1. molybdenum [Im$\bar{3}$m], decohesion at a (100) layer of beryllium atoms substituting for molybdenum, 2.52 Be atoms/nm² (1 per 4 primitive surface cells), charge-neutral supercell, cleaved between atomic layers 1.58 Å apart: RPBE on rescaled r2SCAN geometries (remark: not checked against measurements; may be of another magnetic state) relaxed work of separation W$_{sep}$ (both surfaces combined) 5.42 J m⁻²
2. heavily doped CdTe (F-43m) with 6.25% substitution of Te by Sb ([Sb] = 9.0×10²⁰ cm⁻³), regular array of uncharged dopant atoms, r2SCAN+rVV10-optimized cell of the undoped host, spin-orbit effects omitted: HSE06 on r2SCAN geometries (remark: not checked against measurements; the mass is rough, as the band is strongly mixed) doped-to-undoped band velocity ratio at the Fermi surface, corrected for supercell band folding 1.04